antifluorite Be2B / r2SCAN meta-GGA / Be–B nearest-neighbor distance: 1.98 Å
orthorhombic UBrCl2 in Cmcm / r2SCAN+rVV10 / U 6d PDOS per atom integrated over occupied states: 1.7 / U 5f PDOS per atom integrated over occupied states: 3.2 / barycentre of the filled part of the U 5f band referenced to the valence band edge Ev: -0.18 eV / Br 4p PDOS per atom integrated over occupied states: 5.3 / barycentre of the filled part of the Br 4p band referenced to the valence band edge Ev: -3.75 eV / Cl 3p PDOS per atom integrated over occupied states: 5.3
LiTlUTe3 in Cmcm / r2SCAN+rVV10 / average Bader volume of Li: 3.8 Å^3 / average Bader volume of Tl: 32.1 Å^3 / average Bader volume of U: 23.0 Å^3 / average Bader volume of Te: 44.4 Å^3
monoclinic ScHf3Zr2N6 in C2/m / r2SCAN meta-GGA / total DOS at the Fermi energy calculated with SOC: 0.27 per eV per atom / cohesive energy including spin-orbit coupling: 7.15 eV/atom